Rb2S6Sb2Ti [#2] was studied in r2SCAN+rVV10, where its V/N equals 27 A^3/atom.
Al2CrO4 [#141] was studied in r2SCAN+U, where its V/N equals 10 A^3/atom.
Within r2SCAN+U, F4Li2OV [#63] (remark: the magnetic order is undecided) is found to have a largest local moment of 0.80 μB, a magnetization of 0.13 T and an energy gain of the FM state over the most stable alternative spin configuration of 0.0 meV per magnetic atom.
Al2F7Na [#74] was studied in r2SCAN meta-GGA, where its calculated density equals 2.88 g/cc, its energy above the convex hull of competing phases equals 50 meV per atom and its cohesive energy equals 5.11 eV atom⁻¹.
Within PBE0, F6SiSr [#166] is found to have a V/N of 12 A^3/atom.
BaCo2O3 [#44] (double counting: following, kelvin: 600) was studied in PBEsol+DMFT at 600 K, where its magnetic-ion PDOS normalized to the total DOS at the poorer DMFT gap edge (0 when the gap is absent or determined by a wide band) equals 0.0 % and its average long-lived magnetic moment of the Co atoms from DMFT equals 2.9 μB.
B2MnS4 [#82] was studied in r2SCAN meta-GGA, where its calculated Eg equals 2.2 eV.
C2NaO6Y [#3] was studied in r2SCAN meta-GGA, where its calculated density equals 2.39 g/cc, its energy above the convex hull of competing phases equals 51 meV per atom and its cohesive energy equals 5.97 eV atom⁻¹.
Au3K4 [#220] was studied in DFT (PBE), where its calculated density equals 4.81 g/cc, its cohesive energy equals 2.06 eV atom⁻¹ and its electronic DOS g(EF) equals 0.76 per eV per atom.
Within r2SCAN+rVV10, NaSbSr [#216] is found to have a ΔHf of -1.0 eV atom⁻¹.
Within r2SCAN meta-GGA, AuGaLa [#44] is found to have a V/N of 23 A^3/atom.
Within r2SCAN meta-GGA, BiKO2 [#15] is found to have a calculated density of 6.09 g/cc.